Computed values

Within DFT (PBEsol), a strontium dopant on a neptunium site (Sr_Np) in C15 Ir2Np (1 in 8) is found to have a length of lattice vector a of 7.479 Å, an average nearest-neighbor distance at the 16-coordinate dopant site of 3.194 Å and an atomic volume change ΔΩ/Ω_0 of 1.065 %.
Within DFT (r2SCAN), Pb substituting for Ga (site 3 of 3) in Ba2MgGa4Al3 (space group C222) (1 in 12) is found to have a length of lattice vector a of 6.491 Å, a b-axis length of 6.523 Å, a cell length c of 11.25 Å, an average nearest-neighbor distance at the 5-coordinate dopant site of 2.903 Å and an atomic volume change ΔΩ/Ω_0 of 1.877 %.
NiSi2YZn (space group I-4m2, tetragonal) was studied in DFT (r2SCAN), where its length of lattice vector a equals 3.946 Å, its cell length c equals 10.06 Å, its volumetric mass density equals 5.710 g cm⁻³, its mean nearest-neighbour (NN) spacing equals 2.501 Å and its closest atom–atom distance equals 2.357 Å.
AuNi2Zr2 (space group P4/mbm, tetragonal) was studied in DFT (r2SCAN), where its length of lattice vector a equals 6.999 Å and its cell length c equals 3.315 Å.
A substitutional beryllium atom (Be_Fe) in ε-elemental iron (1 in 36) was studied in DFT (r2SCAN), where its length of lattice vector a equals 2.520 Å, its cell length c equals 4.367 Å, its average nearest-neighbor distance at the 12-coordinate dopant site equals 2.525 Å and its atomic volume change ΔΩ/Ω_0 equals 21.76 %.
Ca2Ga6La (space group P6/mmm, hexagonal) was studied in DFT (PBEsol), where its length of lattice vector a equals 7.352 Å, its cell length c equals 4.338 Å, its volumetric mass density equals 5.213 g cm⁻³, its mean nearest-neighbour (NN) spacing equals 2.719 Å and its closest atom–atom distance equals 2.442 Å.
Au substituting for Pd (site 2 of 2) in D022 TaPd3 (space group I4/mmm) (1 in 27) was studied in DFT (r2SCAN), where its length of lattice vector a equals 3.893 Å, its cell length c equals 8.047 Å, its average nearest-neighbor distance at the 12-coordinate dopant site equals 2.804 Å and its atomic volume change ΔΩ/Ω_0 equals 0.420 %.
O4TaZr (space group P2_1/c, monoclinic) was studied in DFT (r2SCAN), where its length of lattice vector a equals 5.774 Å, its b-axis length equals 4.838 Å, its cell length c equals 5.801 Å, its volumetric mass density equals 7.546 g cm⁻³, its mean nearest-neighbour (NN) spacing equals 2.029 Å and its β angle of the conventional unit cell equals 114.1 deg.